DFT (r2SCAN) run on Ca4Au5Si2 (P2/m, no. 10) finished: number of 5d electrons per gold atom in filled states = 9.8, centroid of the occupied Au 5d PDOS (E_F = 0) = -4.79 eV, number of 3p electrons per silicon atom in filled states = 3.5, centroid of the occupied Si 3p PDOS (E_F = 0) = -3.03 eV
r2SCAN+rVV10 run on CaLa2ZnN (P4/mmm, no. 123) finished: number of 2p electrons per nitrogen atom in filled states = 4.2, centroid of the occupied N 2p PDOS (E_F = 0) = -2.86 eV
DFT (r2SCAN) run on CaYRh2 (Fm-3m, no. 225) finished: number of 4d electrons per yttrium atom in filled states = 2.0, centroid of the occupied Y 4d PDOS (E_F = 0) = -2.22 eV, number of 4d electrons per rhodium atom in filled states = 8.7, centroid of the occupied Rh 4d PDOS (E_F = 0) = -1.96 eV
DFT (r2SCAN) run on Ca2Pd2Au (C2/c, no. 15) finished: number of 4d electrons per palladium atom in filled states = 9.6, centroid of the occupied Pd 4d PDOS (E_F = 0) = -2.71 eV, number of 5d electrons per gold atom in filled states = 9.8, centroid of the occupied Au 5d PDOS (E_F = 0) = -4.66 eV